compound	system	method	remark	result
bare W(110)	ordered monolayer of the thiol C6H6S (R-SH → RS* + ½ H2, R = phenyl)	r2SCAN+rVV10 on rev-vdW-DF2 geometries	this kind of calculation missed its lab check; at one density or more, a ring has leant over, and binds through its carbons	packing density with the lowest energy per molecule (out of 3.54, 4.04 and 4.72) 4.04 molecules/nm²
OH-terminated 4H-SiC(0001), one OH per outermost Si atom	ordered monolayer of the silanetriol C12H25F3O3Si (O-H* + R-Si(OH)3 → O-Si(OH)2R* + H2O, R = 12,12,12-trifluorododecyl)	rev-vdW-DF2	this kind of calculation missed its lab check; on the hexagonally stacked one of this polytype's two terraces; the silanes aren't cross-linked	packing density with the lowest energy per molecule (out of 3.49, 4.07 and 4.88) 3.49 molecules/nm²